According to DFT-PBEsol, a (110)-oriented surface of tetragonal magnesium zinc sulfide MgZnS2 (I-42d) (9.8 Å thick film) has an EA of 3.39 eV.
According to optPBE-vdW, Ag2ClI (I-42d) has a conduction-band effective mass of 0.22 m0.
According to r2SCAN+D3(BJ)+SOC, a (100)-oriented surface of tetragonal intermetallic PtCu3 (I4/mmm) (5.6 Å thick film) has a density of states within about 0.2 eV of the Fermi energy of 0.386 states/eV per atom.
At the DFT-r2SCAN level, a neutral Al-site vacancy in rhombohedral intermetallic Ag6Al (R-3) (28-site supercell, μ_Al at the Al-rich limit) shows an E_f of 1.07 eV.
According to DFT-PBEsol, the (010) surface of InGaAl2P2Sb2 (Cm) (10.4 Å film) has an IP of 4.66 eV.
At the DFT-HSE06 level, Zn substituting for Ga in In2GaP3 (Pmn21) (1 in 4) (remark: doubtful: it includes the strain energy of another functional's geometry) shows a substitution energy E_sub of 1.26 eV.
According to r2SCAN+SOC, a (110)-oriented surface of monoclinic Hf5CN4 (C2/m) (12.1 Å thick film) has a workfunction of 3.50 eV.
At the r2SCAN+rVV10 level, a neutral Pd-on-In antisite defect in cubic intermetallic SrPd4In (F-43m) (24-atom simulation cell) shows a density of states within about 0.4 eV of the Fermi energy of 0.515 states/eV per atom.
At the DFT-r2SCAN level, a neutral Y vacancy (12-fold site) in Y6GaBi2 (P-62m) (27-atom cell, from the pure elements) shows an E_f of 1.63 eV.
At the r2SCAN+SOC level, a neutral Al-on-Rh antisite in Hf2RhAl3 (R-3m) (24-atom cell) shows a density of states within about 0.4 eV of the Fermi energy of 0.653 states/eV per atom.
At the HSEsol level, orthorhombic hafnium nickel antimonide HfNiSb (Pmma) (remark: doubtful: the average over energy may be far from the value at the Fermi level itself, and can even change the other way) shows a density of states within about 0.4 eV of the Fermi energy of 0.442 states/eV per atom.
At the DFT-r2SCAN level, a (110)-oriented surface of tetragonal Ag2SiAs2 (I-42d) (12.0 Å thick film) shows an EA of 4.02 eV.
At the sX-LDA level, a (010)-oriented surface of monoclinic copper tin bismuth telluride CuSnBiTe3 (P2_1/m) (8.5 Å thick film) shows a computed minimum direct band gap of 1.375 eV.
According to r2SCAN+SOC, Co replacing Hf (6-fold site) in tetragonal hafnium germanide Hf3Ge2 (P4/mbm) (16.7% Co doping) has a density of states within about 0.4 eV of the Fermi energy of 0.536 states/eV per atom.
According to DFT-HSE06, monoclinic Ga8N3P3Sb2 (Pm) has a computed occupied-unoccupied gap of 0.026 eV.
At the DFT-PBEsol level, a (001)-oriented surface of cubic Sb5Se8 (F-43m) (17.5 Å thick film) (remark: doubtful: the cells may differ in a second way, such as a distortion that only some of them made, so their differences needn't come from the stated change) shows a workfunction of 4.77 eV.
At the DFT-r2SCAN level, a neutral Pd-on-Fe antisite defect (site 1 of 3) in orthorhombic intermetallic Fe3PdNi4 (Pmma) (32-atom simulation cell) shows a mean radial displacement of the defect's first coordination shell (positive outward) of 0.027 Å and a maximum host-atom displacement of 0.062 Å.
At the r2SCAN+D3(BJ) level, orthorhombic intermetallic Ti12In3Sn (Pmmm) shows a density of states within about 0.4 eV of the Fermi energy of 1.340 states/eV per atom.
At the DFT-PBEsol level, Pb replacing Ag in tetragonal intermetallic ScAg4 (I4/m) (4.17% Pb doping) shows a density of states within about 0.4 eV of the Fermi energy of 0.303 states/eV per atom.
According to DFT-PBEsol, Li replacing Si (site 2 of 3) in HP2-SiS2 (P2_1/c) (1 out of 12) has a net magnetic moment of the simulation cell (spin only) of 1 Bohr magnetons and a maximum site-projected spin moment of 0.277 Bohr magnetons.
According to DFT-r2SCAN, tetragonal indium gallium arsenide InGa2As3 (P-4m2) has an a-axis lattice constant of 4.102 Å and a c-axis lattice parameter of 17.53 Å.
According to DFT-PBEsol, monoclinic barium copper phosphide BaCu4P2 (C2/m) has a density of states within about 0.2 eV of the Fermi energy of 0.374 states/eV per atom, an arithmetic mean of the Voigt and Reuss shear moduli of 35.88 GPa, a modulus of elasticity (Hill average) of 93.60 GPa, an isotropic Poisson ratio (VRH) of 0.304, a polycrystalline longitudinal sound velocity of 4.444 km s⁻¹ and a polycrystalline transverse sound velocity of 2.357 km s⁻¹.
According to DFT-PBEsol, monoclinic tantalum tungsten carbide Ta3WC4 (C2/m) has a volume per atom of 10.8 Å^3/atom.
According to N12, Au replacing Cu in stannite Cu2CdSnS4 (I-42m) (1 out of 8) (remark: doubtful: it includes the strain energy of another functional's geometry) has a substitution energy E_sub of 0.92 eV.